Computed values

rhombohedral ordered GaP0.5As0.5 [R3m, no. 160], on the lattice of In2PAs / PBE / mean nearest-neighbor separation 2.596 Å / mean distance d_avg of the 4 nearest atoms from the Ga site 2.630 Å
tetragonal ordered Zr0.5Hf0.5O2 [P-4m2, no. 115], +2% biaxial strain in the (001) plane, other dimensions held / PBEsol / mean nearest-neighbor separation 2.084 Å / shortest O–neighbor distance in the first coordination shell 2.078 Å / longest O bond length in the first coordination shell 2.089 Å
trigonal magnesium antimonide, on the lattice of Mg3Bi2 / PBEsol / mean nearest-neighbor separation 2.931 Å / mean distance d_avg of the 7 nearest atoms from the Sb site 3.013 Å
orthorhombic iron monoboride [Pnma, no. 62], +2.4% uniaxial strain along [010], other dimensions held / PBEsol / mean nearest-neighbor separation 1.967 Å / shortest B–neighbor distance in the first coordination shell 1.820 Å / longest B bond length in the first coordination shell 1.820 Å
tetragonal Pb2TiBeSr [P4/nmm, no. 129], +1.5% biaxial strain in the (001) plane, other dimensions held / PBE / mean nearest-neighbor separation 2.888 Å
orthorhombic Sn2CuAg5 [Pmm2, no. 25], +2.25% shear strain between [010] and [100] / PBE / mean nearest-neighbor separation 2.918 Å / shortest Ag–neighbor distance in the first coordination shell 2.893 Å / longest Ag bond length in the first coordination shell 3.075 Å
GaAl2B3N6 [Cm], +1.5% uniaxial strain along [010], other dimensions held / PBE+D3(BJ) / mean nearest-neighbor separation 1.617 Å / shortest B–neighbor distance in the first coordination shell 1.448 Å / longest B bond length in the first coordination shell 1.571 Å
trigonal GaB2Al3P6 [P31m, no. 157], on the lattice of GaB2Al3As6 / PBEsol / mean nearest-neighbor separation 2.221 Å / average first-shell bond length around the P site 2.220 Å
Y2InGaO6 [P-3m1], on the lattice of Sc2InGaO6 / PBEsol / mean nearest-neighbor separation 2.069 Å / mean distance d_avg of the 5 nearest atoms from the Y site 2.055 Å
rhombohedral Zr2CN [R-3m, no. 166], -2.25% uniaxial strain along [11-20], other dimensions held / PBEsol / mean nearest-neighbor separation 2.281 Å / shortest Zr–neighbor distance in the first coordination shell 2.279 Å / longest Zr bond length in the first coordination shell 2.317 Å
Sc3NSe3 [P-62m], +3% uniaxial strain along [11-20], other dimensions held / PBEsol / mean nearest-neighbor separation 2.328 Å / shortest N–neighbor distance in the first coordination shell 1.922 Å / longest N bond length in the first coordination shell 1.927 Å
tetragonal Ga2NAs [P-4m2, no. 115], +1.12% shear strain between [100] and [001] / PBEsol / mean nearest-neighbor separation 2.131 Å / shortest As–neighbor distance in the first coordination shell 2.363 Å / longest As bond length in the first coordination shell 2.373 Å
orthorhombic VNbTi2Si4 [Pmmm, no. 47], +3% biaxial strain in the (001) plane, other dimensions held / PBE / mean nearest-neighbor separation 2.593 Å / shortest Si–neighbor distance in the first coordination shell 2.557 Å / longest Si bond length in the first coordination shell 2.995 Å
AlAsO4 [I-4], on the lattice of AlPO4 / PBEsol / mean nearest-neighbor separation 1.706 Å / mean distance d_avg of the 4 nearest atoms from the As site 1.696 Å
monoclinic Ni5Fe3Mn2 [P2/m, no. 10], +3% biaxial strain in the (001) plane, other dimensions held / PBE / mean nearest-neighbor separation 2.538 Å / shortest Ni–neighbor distance in the first coordination shell 2.518 Å / longest Ni bond length in the first coordination shell 2.676 Å
GeSb2Se2Te2, nanosheet / PBE / mean nearest-neighbor separation 2.876 Å / thickness d from the bottommost to the topmost atom 10.95 Å / lattice constant a 4.134 Å / mean distance d_avg of the 6 nearest atoms from the Sb site 3.037 Å